DFT results

rev-vdW-DF2 gives ordered AsSe₀.₅S₀.₅ (P1) a formation energy of -0.1 eV per atom.
r²SCAN+D4 predicts that LiGaTe₂ (P4₁2₁2) has a formation energy of -0.7 eV per atom.
r²SCAN+rVV10 predicts that K₃MnS₄ (P6̄) has a formation energy of -1.1 eV per atom.
r²SCAN+rVV10 gives Ti3B2C2 (R-3m) a formation energy of -1.1 eV per atom.
r2SCAN meta-GGA gives CsNb₃S₆ (P6₃/mcm) a formation energy of -1.4 eV per atom.
DFT (PBE) gives La₂SiO₄Se (P2/c) a formation energy of -3.0 eV per atom.
r²SCAN+U gives MnHPO4 (Cm) a formation energy of -2.1 eV per atom.
DFT (PBE) gives Ta3Co5B2 (P4/mbm) a formation energy of -0.4 eV per atom.